Simulation summary

We ran r²SCAN+rVV10 on Sc3AsTe3 in P63/m (at 300 K) and found that its frequency at which the normalised accumulated lattice thermal conductivity reaches 50% is 36 cm^-1 and its frequency at which the normalised accumulated lattice thermal conductivity reaches 90% is 101 cm^-1.

We ran DFT-r2SCAN on Mg2TaN3 in C2/c (at 300 K) and found that its frequency at which the normalised accumulated lattice thermal conductivity reaches 50% is 62 cm^-1 and its frequency at which the normalised accumulated lattice thermal conductivity reaches 90% is 175 cm^-1.

We ran DFT-r2SCAN on Cs2LiLa(BO3)2 in Pbcm (at 300 K) and found that its frequency at which the normalised accumulated lattice thermal conductivity reaches 50% is 38 cm^-1 and its frequency at which the normalised accumulated lattice thermal conductivity reaches 90% is 262 cm^-1.

When Sr3Cr2Ge3O12 garnet (at 300 K) is calculated with r²SCAN+U, the frequency at which the normalised accumulated lattice thermal conductivity reaches 50% is 51 cm^-1 and the frequency at which the normalised accumulated lattice thermal conductivity reaches 90% is 140 cm^-1.